DFT results

Sc4Ru7Ge6 (Im-3m) (r2SCAN structure) was studied in PBEsol + Boltzmann transport with a constant mean free path (remark: not checked against measurements), where its transverse orbital magnetoresistance Δρ/ρ (averaged over three axes, with field times mean free path at 100 T nm) equals 4.7 %, its transverse orbital magnetoresistance Δρ/ρ (averaged over three axes, with field times mean free path at 1000 T nm) equals 90 %, its longitudinal orbital magnetoresistance Δρ/ρ (averaged over three axes, with field times mean free path at 100 T nm) equals 2.7 % and its longitudinal orbital magnetoresistance Δρ/ρ (averaged over three axes, with field times mean free path at 1000 T nm) equals 27 %.
LaNiSi (I41md) (r2SCAN structure) was studied in LAK + Boltzmann transport with a constant mean free path (remark: not checked against measurements), where its transverse orbital magnetoresistance Δρ/ρ (averaged over three axes, with field times mean free path at 100 T nm) equals 1.3 %, its transverse orbital magnetoresistance Δρ/ρ (averaged over three axes, with field times mean free path at 1000 T nm) equals 34 %, its longitudinal orbital magnetoresistance Δρ/ρ (averaged over three axes, with field times mean free path at 100 T nm) equals 0.43 % and its longitudinal orbital magnetoresistance Δρ/ρ (averaged over three axes, with field times mean free path at 1000 T nm) equals 9.3 %.
monoclinic Bi5Cu4S10 (C2/m, #12) (relaxed using the r2SCAN functional, b the shortest axis and a the longest) was studied in r²SCAN + spin-orbit coupling + Boltzmann transport with a constant mean free path (remark: not checked against measurements), where its transverse orbital magnetoresistance Δρ/ρ (averaged over three axes, with field times mean free path at 100 T nm) equals 2.8 %, its transverse orbital magnetoresistance Δρ/ρ (averaged over three axes, with field times mean free path at 1000 T nm) equals 86 %, its longitudinal orbital magnetoresistance Δρ/ρ (averaged over three axes, with field times mean free path at 100 T nm) equals 1.6 % and its longitudinal orbital magnetoresistance Δρ/ρ (averaged over three axes, with field times mean free path at 1000 T nm) equals 32 %.
Within LAK + Boltzmann transport with a constant mean free path, tetragonal BaGa4 (I4/mmm, #139) (at the r2SCAN equilibrium geometry) (remark: not checked against measurements) is found to have a transverse orbital magnetoresistance Δρ/ρ (averaged over three axes, with field times mean free path at 100 T nm) of 4.9 %, a transverse orbital magnetoresistance Δρ/ρ (averaged over three axes, with field times mean free path at 1000 T nm) of 73 %, a longitudinal orbital magnetoresistance Δρ/ρ (averaged over three axes, with field times mean free path at 100 T nm) of 3.0 % and a longitudinal orbital magnetoresistance Δρ/ρ (averaged over three axes, with field times mean free path at 1000 T nm) of 30 %.
YPtAs (P63/mmc) (r2SCAN structure) was studied in r²SCAN + Boltzmann transport with a constant mean free path (remark: not checked against measurements), where its transverse orbital magnetoresistance Δρ/ρ (averaged over three axes, with field times mean free path at 100 T nm) equals 0.71 %, its transverse orbital magnetoresistance Δρ/ρ (averaged over three axes, with field times mean free path at 1000 T nm) equals 24 %, its longitudinal orbital magnetoresistance Δρ/ρ (averaged over three axes, with field times mean free path at 100 T nm) equals 0.22 % and its longitudinal orbital magnetoresistance Δρ/ρ (averaged over three axes, with field times mean free path at 1000 T nm) equals 6.0 %.
Be4B (P4/nmm) (r2SCAN structure) was studied in HSE06 + Boltzmann transport with a constant mean free path (remark: not checked against measurements), where its transverse orbital magnetoresistance Δρ/ρ (averaged over three axes, with field times mean free path at 100 T nm) equals 0.23 %, its transverse orbital magnetoresistance Δρ/ρ (averaged over three axes, with field times mean free path at 1000 T nm) equals 11 %, its longitudinal orbital magnetoresistance Δρ/ρ (averaged over three axes, with field times mean free path at 100 T nm) equals 0.087 % and its longitudinal orbital magnetoresistance Δρ/ρ (averaged over three axes, with field times mean free path at 1000 T nm) equals 4.5 %.
rhombohedral Li5Sn2 (R-3m, #166) (at the r2SCAN equilibrium geometry) was studied in PBEsol + Boltzmann transport with a constant mean free path (remark: not checked against measurements), where its transverse orbital magnetoresistance Δρ/ρ (averaged over three axes, with field times mean free path at 100 T nm) equals 0.74 %, its transverse orbital magnetoresistance Δρ/ρ (averaged over three axes, with field times mean free path at 1000 T nm) equals 22 %, its longitudinal orbital magnetoresistance Δρ/ρ (averaged over three axes, with field times mean free path at 100 T nm) equals 0.43 % and its longitudinal orbital magnetoresistance Δρ/ρ (averaged over three axes, with field times mean free path at 1000 T nm) equals 15 %.
hexagonal LaIr3Ge2 (P6/mmm, #191) (at the r2SCAN equilibrium geometry) was studied in HSE06 + Boltzmann transport with a constant mean free path (remark: not checked against measurements), where its transverse orbital magnetoresistance Δρ/ρ (averaged over three axes, with field times mean free path at 100 T nm) equals 1.8 %, its transverse orbital magnetoresistance Δρ/ρ (averaged over three axes, with field times mean free path at 1000 T nm) equals 30 %, its longitudinal orbital magnetoresistance Δρ/ρ (averaged over three axes, with field times mean free path at 100 T nm) equals 0.56 % and its longitudinal orbital magnetoresistance Δρ/ρ (averaged over three axes, with field times mean free path at 1000 T nm) equals 11 %.
Al (Fm-3m) (r2SCAN structure) was studied in HSE06 + Boltzmann transport with a constant mean free path (remark: not checked against measurements), where its transverse orbital magnetoresistance Δρ/ρ (averaged over three axes, with field times mean free path at 100 T nm) equals 0.89 %, its transverse orbital magnetoresistance Δρ/ρ (averaged over three axes, with field times mean free path at 1000 T nm) equals 21 %, its longitudinal orbital magnetoresistance Δρ/ρ (averaged over three axes, with field times mean free path at 100 T nm) equals 0.49 % and its longitudinal orbital magnetoresistance Δρ/ρ (averaged over three axes, with field times mean free path at 1000 T nm) equals 9.2 %.
hexagonal LaPd2Ga3 (P6/mmm, #191) (at the r2SCAN equilibrium geometry) was studied in LAK + Boltzmann transport with a constant mean free path (remark: not checked against measurements), where its transverse orbital magnetoresistance Δρ/ρ (averaged over three axes, with field times mean free path at 100 T nm) equals 3.4 %, its transverse orbital magnetoresistance Δρ/ρ (averaged over three axes, with field times mean free path at 1000 T nm) equals 60 %, its longitudinal orbital magnetoresistance Δρ/ρ (averaged over three axes, with field times mean free path at 100 T nm) equals 1.4 % and its longitudinal orbital magnetoresistance Δρ/ρ (averaged over three axes, with field times mean free path at 1000 T nm) equals 18 %.
Within LAK + Boltzmann transport with a constant mean free path, tetragonal Nb2OsB2 (P4/mnc, #128) (at the r2SCAN equilibrium geometry) (remark: not checked against measurements) is found to have a transverse orbital magnetoresistance Δρ/ρ (averaged over three axes, with field times mean free path at 100 T nm) of 3.6 %, a transverse orbital magnetoresistance Δρ/ρ (averaged over three axes, with field times mean free path at 1000 T nm) of 86 %, a longitudinal orbital magnetoresistance Δρ/ρ (averaged over three axes, with field times mean free path at 100 T nm) of 1.8 % and a longitudinal orbital magnetoresistance Δρ/ρ (averaged over three axes, with field times mean free path at 1000 T nm) of 28 %.
hexagonal BaAlGe (P-6m2, #187) (at the r2SCAN equilibrium geometry) was studied in r²SCAN + spin-orbit coupling + Boltzmann transport with a constant mean free path (remark: not checked against measurements; the lattice has imaginary phonons at 295 K in one or more functionals), where its transverse orbital magnetoresistance Δρ/ρ (averaged over three axes, with field times mean free path at 100 T nm) equals 0.50 %, its transverse orbital magnetoresistance Δρ/ρ (averaged over three axes, with field times mean free path at 1000 T nm) equals 28 %, its longitudinal orbital magnetoresistance Δρ/ρ (averaged over three axes, with field times mean free path at 100 T nm) equals 0.25 % and its longitudinal orbital magnetoresistance Δρ/ρ (averaged over three axes, with field times mean free path at 1000 T nm) equals 12 %.
orthorhombic ScOs3B4 (Cmcm, #63) (r2SCAN-relaxed structure, a < c < b) was studied in r²SCAN + Boltzmann transport with a constant mean free path (remark: not checked against measurements), where its transverse orbital magnetoresistance Δρ/ρ (averaged over three axes, with field times mean free path at 100 T nm) equals 0.54 %, its transverse orbital magnetoresistance Δρ/ρ (averaged over three axes, with field times mean free path at 1000 T nm) equals 28 %, its longitudinal orbital magnetoresistance Δρ/ρ (averaged over three axes, with field times mean free path at 100 T nm) equals 0.16 % and its longitudinal orbital magnetoresistance Δρ/ρ (averaged over three axes, with field times mean free path at 1000 T nm) equals 7.7 %.
Within HSE06 + Boltzmann transport with a constant mean free path, antiperovskite Ti3AlN (at the r2SCAN equilibrium geometry) (remark: not checked against measurements; the lattice has imaginary phonons at 295 K in one or more functionals) is found to have a transverse orbital magnetoresistance Δρ/ρ (averaged over three axes, with field times mean free path at 100 T nm) of 2.2 %, a transverse orbital magnetoresistance Δρ/ρ (averaged over three axes, with field times mean free path at 1000 T nm) of 78 %, a longitudinal orbital magnetoresistance Δρ/ρ (averaged over three axes, with field times mean free path at 100 T nm) of 1.3 % and a longitudinal orbital magnetoresistance Δρ/ρ (averaged over three axes, with field times mean free path at 1000 T nm) of 32 %.
MoZn7 (Fm-3m) (r2SCAN structure) was studied in r²SCAN + Boltzmann transport with a constant mean free path (remark: not checked against measurements), where its transverse orbital magnetoresistance Δρ/ρ (averaged over three axes, with field times mean free path at 100 T nm) equals 1.1 %, its transverse orbital magnetoresistance Δρ/ρ (averaged over three axes, with field times mean free path at 1000 T nm) equals 39 %, its longitudinal orbital magnetoresistance Δρ/ρ (averaged over three axes, with field times mean free path at 100 T nm) equals 0.33 % and its longitudinal orbital magnetoresistance Δρ/ρ (averaged over three axes, with field times mean free path at 1000 T nm) equals 7.3 %.
Within HSE06 + Boltzmann transport with a constant mean free path, tetragonal LaPdGa6 (P4/mmm, #123) (at the r2SCAN equilibrium geometry) (remark: not checked against measurements) is found to have a transverse orbital magnetoresistance Δρ/ρ (averaged over three axes, with field times mean free path at 100 T nm) of 4.2 %, a transverse orbital magnetoresistance Δρ/ρ (averaged over three axes, with field times mean free path at 1000 T nm) of 87 %, a longitudinal orbital magnetoresistance Δρ/ρ (averaged over three axes, with field times mean free path at 100 T nm) of 2.0 % and a longitudinal orbital magnetoresistance Δρ/ρ (averaged over three axes, with field times mean free path at 1000 T nm) of 24 %.